{"formula": "aqueous oxidation of the Si-Si bond of SiH(OH)-SiH2 in the ring SiH(OH)(SiH2)4 (a cluster model of amorphous silicon) by HO2⁻", "case": "3 further explicit waters, etchant at 1 mol/L, multistep oxidation", "xc": "ωB97M-V/SMD//B3LYP-D4", "remark": "this method missed its lab check", "ΔG‡(25 °C, largest rise from reactants or any earlier minimum) [kJ mol⁻¹]": 25.8, "log10 of the Eyring rate constant per bond (s⁻¹) at 25 °C and 1 M etchant": 8.3}
{"formula": "H3PO4-aided reaction of SiF3-NHSiH3 (SiN cluster model) with liquid water to break the Si-N bond", "case": "3 further explicit waters, etchant at 1 mol/L, associative path", "xc": "r2SCAN-D4/SMD//B3LYP-D4", "remark": "this method missed its lab check; ωB97M-V's Si-N barriers are far below those from measured etch rates", "ΔG‡(25 °C, largest rise from reactants or any earlier minimum) [kJ mol⁻¹]": 40.6, "log10 of the Eyring rate constant per bond (s⁻¹) at 25 °C and 1 M etchant": 5.7}
{"formula": "the aqueous oxidation of the Si-H bond of Si(SiH3)3-H (a cluster model of silicon) by HO2⁻", "case": "3 further explicit waters, etchant at 1 mol/L, multistep oxidation", "xc": "r2SCAN-D4/SMD//B3LYP-D4", "remark": "this method missed its lab check", "ΔG‡(25 °C, largest rise from reactants or any earlier minimum) [kJ mol⁻¹]": 45.5, "log10 of the Eyring rate constant per bond (s⁻¹) at 25 °C and 1 M etchant": 4.8}
{"formula": "aqueous cleavage of the Si-O bond of Si(OSiH3)2(SiH3)-OSiH3 (a cluster model of silicon's native oxide) by acid hydrolysis with H3O⁺", "case": "3 further explicit waters, etchant at 1 mol/L, associative path", "xc": "PBE0-D3(BJ)/SMD//B3LYP-D4", "remark": "this method missed its lab check; probably too high, as the hydronium must stay beside the bond", "ΔG‡(25 °C, largest rise from reactants or any earlier minimum) [kJ mol⁻¹]": 98.4, "log10 of the Eyring rate constant per bond (s⁻¹) at 25 °C and 1 M etchant": -4.4}
{"formula": "the aqueous cleavage of the Si-Sn bond of Si(OH)3-SnH3 (a cluster model of SiGeSn) by water", "case": "3 further explicit waters, in pure water, associative path", "xc": "PBE0-D3(BJ)/SMD//B3LYP-D4", "remark": "this method missed its lab check", "ΔG‡(25 °C, largest rise from reactants or any earlier minimum) [kJ mol⁻¹]": 59.9, "log10 k (Eyring, per bond, k in s⁻¹, 25 °C, pure water)": 2.3}
{"formula": "Si-O bond breaking by HF(aq) in SiO2 modeled as a Si(OSiH3)F2-OSiH3 cluster", "case": "6 further explicit waters, etchant at 1 mol/L, an alternative to the lowest path found, associative path", "xc": "LC-ωPBE-D3(BJ)/SMD//B3LYP-D4", "remark": "this method missed its lab check", "ΔG‡(25 °C, largest rise from reactants or any earlier minimum) [kJ mol⁻¹]": 55.8}
{"formula": "Si–H bond oxidation in Si(OH)F2-H by aqueous H2O2", "case": "3 further explicit waters, etchant at 1 mol/L, multistep oxidation", "xc": "PBE0-D3(BJ)/SMD//B3LYP-D4", "remark": "this method missed its lab check", "ΔG‡(25 °C, largest rise from reactants or any earlier minimum) [kJ mol⁻¹]": 79.9, "log10 of the Eyring rate constant per bond (s⁻¹) at 25 °C and 1 M etchant": -1.2}
{"formula": "OH⁻-induced splitting of SiH(OH)2-GeH3 (SiGe model cluster) at its Si–Ge bond under aqueous conditions", "case": "3 further explicit waters, etchant at 1 mol/L, associative path", "xc": "LC-ωPBE-D3(BJ)/SMD//B3LYP-D4", "remark": "this method missed its lab check; ωB97M-V's barriers for Ge and SiGe are far above those from measured etch rates", "ΔG‡(25 °C, largest rise from reactants or any earlier minimum) [kJ mol⁻¹]": 46.4, "log10 of the Eyring rate constant per bond (s⁻¹) at 25 °C and 1 M etchant": 4.7}
{"formula": "oxidation of the Ge–Si bond in the SiGe cluster model GeF3-SiH3 by HO2⁻ in water", "case": "3 further explicit waters, etchant at 1 mol/L, multistep oxidation", "xc": "r2SCAN-D4/SMD//B3LYP-D4", "remark": "this method missed its lab check; ωB97M-V's barriers for Ge and SiGe are far above those from measured etch rates", "ΔG‡(25 °C, largest rise from reactants or any earlier minimum) [kJ mol⁻¹]": 22.7, "log10 of the Eyring rate constant per bond (s⁻¹) at 25 °C and 1 M etchant": 8.8}
{"formula": "Zr-O bond breaking by HF(aq) plus H3O⁺(aq) in ZrO2 modeled as a ZrF3-OZr(OH)3 cluster", "case": "3 further explicit waters, etchant at 1 mol/L, its parts already together, a second alternative to the lowest path found, a path on which the metal first binds the new group", "xc": "ωB97M-V/C-PCM//B3LYP-D4", "remark": "this method missed its lab check; the metal has fewer neighbors than in many solids, so may react far more easily than its film; the metal may hold too few waters; ωB97M-V's barriers on metals are below measured ones; forms with a further bridge, which can be much lower, were left out", "ΔG‡(25 °C, largest rise from reactants or any earlier minimum) [kJ mol⁻¹]": 69.4}
{"formula": "reaction in which H2SO5 in water oxidizes the silicon–germanium bond of the SiGe model cluster Si(GeH3)(OH)2-GeH3", "case": "3 further explicit waters, etchant at 1 mol/L, its parts already together, one-step oxidation", "xc": "LC-ωPBE-D3(BJ)/SMD//B3LYP-D4", "remark": "this method missed its lab check; a structure keeps a stray imaginary mode; ωB97M-V's barriers for Ge and SiGe are far above those from measured etch rates", "ΔG‡(25 °C, largest rise from reactants or any earlier minimum) [kJ mol⁻¹]": 110.1, "lg(k/s⁻¹) per bond from Eyring theory at 25 °C and c(preassociated etchant) = 1 mol/L": -6.5}
{"formula": "Zr-O bond breaking by HF(aq) in ZrO2 modeled as a ZrF3-OZr(OH)3 cluster", "case": "3 further explicit waters, etchant at 1 mol/L, a path on which the metal first binds the new group", "xc": "ωB97M-V/SMD//B3LYP-D4", "remark": "this method missed its lab check; another path, with a much lower barrier, may be taken instead; the metal has fewer neighbors than in many solids, so may react far more easily than its film; the metal may hold too few waters; ωB97M-V's barriers on metals are below measured ones; forms with a further bridge, which can be much lower, were left out", "ΔG‡(25 °C, largest rise from reactants or any earlier minimum) [kJ mol⁻¹]": 57.1, "log10 of the Eyring rate constant per bond (s⁻¹) at 25 °C and 1 M etchant": 2.8}
{"formula": "Si-Si dimer bond cleavage step of silicon etching by aqueous OH⁻ (modeled at SiF-Si in a cage of nine Si atoms cut from Si(100) and capped with H)", "case": "3 further explicit waters, etchant at 1 mol/L, associative path", "xc": "LC-ωPBE-D3(BJ)/SMD//B3LYP-D4", "remark": "this method missed its lab check", "ΔG‡(25 °C, largest rise from reactants or any earlier minimum) [kJ mol⁻¹]": 42.5, "log10 of the Eyring rate constant per bond (s⁻¹) at 25 °C and 1 M etchant": 5.3}
{"formula": "breaking of the Si-N bond of the SiN_x model cluster SiF3-NHSiH3 by the HF/H3O⁺ pair in water", "case": "3 further explicit waters, etchant at 1 mol/L, its parts already together, an alternative to the lowest path found, associative path", "xc": "ωB97M-V/C-PCM//B3LYP-D4", "remark": "this method missed its lab check; rough, as a constrained structure stands in for a saddle; the vibrations don't confirm a saddle; a structure keeps a stray imaginary mode; ωB97M-V's Si-N barriers are far below those from measured etch rates", "ΔG‡(25 °C, largest rise from reactants or any earlier minimum) [kJ mol⁻¹]": 74.2}
{"formula": "Si–N bond scission by H3PO4 in water for the SiH(NH2)2–NHSiH3 cluster model of H-rich SiN_x or polysilazane", "case": "3 further explicit waters, etchant at 1 mol/L, associative path", "xc": "r2SCAN-D4/SMD//B3LYP-D4", "remark": "this method missed its lab check; probably overstates the barrier, as another protonated group would leave first; ωB97M-V's Si-N barriers are far below those from measured etch rates", "ΔG‡(25 °C, largest rise from reactants or any earlier minimum) [kJ mol⁻¹]": 22.5, "log10 of the Eyring rate constant per bond (s⁻¹) at 25 °C and 1 M etchant": 8.9}
{"formula": "OH⁻ attack on Si(SiH3)(OH)2-H (a cluster representing silicon) with Si–H cleavage in water", "case": "3 further explicit waters, etchant at 1 mol/L, associative path", "xc": "DLPNO-CCSD(T)/CBS//B3LYP-D4 plus ωB97M-V/SMD solvation", "remark": "this method missed its lab check", "ΔG‡(25 °C, largest rise from reactants or any earlier minimum) [kJ mol⁻¹]": 47.4, "log10 of the Eyring rate constant per bond (s⁻¹) at 25 °C and 1 M etchant": 4.5}
{"formula": "Al-O bond breaking by HF(aq) in Al2O3 modeled as an AlF2(H2O)-OAl(OH)2(H2O) cluster", "case": "3 further explicit waters, etchant at 1 mol/L, a path on which the metal first binds the new group", "xc": "LC-ωPBE-D3(BJ)/SMD//B3LYP-D4", "remark": "this method missed its lab check; the metal has fewer neighbors than in many solids, so may react far more easily than its film; the metal may hold too few waters; ωB97M-V's barriers on metals are below measured ones; forms with a further bridge, which can be much lower, were left out", "ΔG‡(25 °C, largest rise from reactants or any earlier minimum) [kJ mol⁻¹]": 29.7, "log10 of the Eyring rate constant per bond (s⁻¹) at 25 °C and 1 M etchant": 7.6}
{"formula": "Si-Ge bond breaking by HF(aq) plus H3O⁺(aq) in SiGe modeled as a Si(GeH3)(OH)2-GeH3 cluster", "case": "3 further explicit waters, etchant at 1 mol/L, its parts already together, associative path", "xc": "ωB97M-V/SMD//B3LYP-D4", "remark": "this method missed its lab check; ωB97M-V's barriers for Ge and SiGe are far above those from measured etch rates", "ΔG‡(25 °C, largest rise from reactants or any earlier minimum) [kJ mol⁻¹]": 69.8, "lg(k/s⁻¹) per bond from Eyring theory at 25 °C and c(preassociated etchant) = 1 mol/L": 0.6}
{"formula": "scission by aqueous HF2⁻ of the Zr–N bond in a Zr(OH)3-NHZr(OH)3 cluster modeling the oxidized surface of zirconium nitride", "case": "3 further explicit waters, etchant at 1 mol/L, a path on which the metal first binds the new group", "xc": "LC-ωPBE-D3(BJ)/SMD//B3LYP-D4", "remark": "this method missed its lab check; rough, as its top isn't a saddle; the metal has fewer neighbors than in many solids, so may react far more easily than its film; the metal may hold too few waters; ωB97M-V's barriers on metals are below measured ones; forms with a further bridge, which can be much lower, were left out", "ΔG‡(25 °C, largest rise from reactants or any earlier minimum) [kJ mol⁻¹]": 70.5, "log10 of the Eyring rate constant per bond (s⁻¹) at 25 °C and 1 M etchant": 0.4}
{"formula": "Ti-N bond breaking by aqueous HCl etchant on surface-oxidized Ti nitride (surface cluster model Ti(OH)3-NHTi(OH)3)", "case": "3 further explicit waters, etchant at 1 mol/L, its parts already together, a path on which the metal first binds the new group", "xc": "r2SCAN-D4/SMD//B3LYP-D4", "remark": "this method missed its lab check; the metal has fewer neighbors than in many solids, so may react far more easily than its film; the metal may hold too few waters; ωB97M-V's barriers on metals are below measured ones; forms with a further bridge, which can be much lower, were left out", "ΔG‡(25 °C, largest rise from reactants or any earlier minimum) [kJ mol⁻¹]": 11.6, "lg(k/s⁻¹) per bond from Eyring theory at 25 °C and c(preassociated etchant) = 1 mol/L": 10.8}
{"formula": "aqueous cleavage of the Sn-O bond of Sn(OH)3-OGa(OH)2(H2O) (a cluster model of an oxide of In, Ga, Zn or Sn, such as IGZO or ITO) by H3PO4", "case": "3 further explicit waters, etchant at 1 mol/L, an alternative to the lowest path found, a path on which the metal first binds the new group", "xc": "r2SCAN-D4/SMD//B3LYP-D4", "remark": "this method missed its lab check; the metal has fewer neighbors than in many solids, so may react far more easily than its film; the metal may hold too few waters; ωB97M-V's barriers on metals are below measured ones; forms with a further bridge, which can be much lower, were left out", "ΔG‡(25 °C, largest rise from reactants or any earlier minimum) [kJ mol⁻¹]": 50.7}
{"formula": "aqueous cleavage of the B-N bond of B(NH2)(OH)-NHB(NH2)2 (a cluster model of boron nitride) by acid hydrolysis with H3O⁺", "case": "3 further explicit waters, etchant at 1 mol/L, associative path", "xc": "ωB97M-V/C-PCM//B3LYP-D4", "remark": "this method missed its lab check; probably overstates the barrier, as another protonated group would leave first", "ΔG‡(25 °C, largest rise from reactants or any earlier minimum) [kJ mol⁻¹]": 54.3, "log10 of the Eyring rate constant per bond (s⁻¹) at 25 °C and 1 M etchant": 3.3}
{"formula": "Si–O scission (cluster: Si(CH3)2(OH)-OSi(OH)3, model for: low-k OSG, etchant: HF, solvent: water)", "case": "3 further explicit waters, etchant at 1 mol/L, associative path", "xc": "PBE0-D3(BJ)/SMD//B3LYP-D4", "remark": "this method missed its lab check", "ΔG‡(25 °C, largest rise from reactants or any earlier minimum) [kJ mol⁻¹]": 84.6, "log10 of the Eyring rate constant per bond (s⁻¹) at 25 °C and 1 M etchant": -2.0}
{"formula": "reaction Si(SiH3)2(OH)-SiH3 + HF (Si-Si cleavage, aqueous, Si cluster model)", "case": "2 further explicit waters, etchant at 1 mol/L, associative path", "xc": "DLPNO-CCSD(T)/CBS//B3LYP-D4 plus ωB97M-V/SMD solvation", "remark": "this method missed its lab check", "ΔG‡(25 °C, largest rise from reactants or any earlier minimum) [kJ mol⁻¹]": 121.1, "log10 of the Eyring rate constant per bond (s⁻¹) at 25 °C and 1 M etchant": -8.4}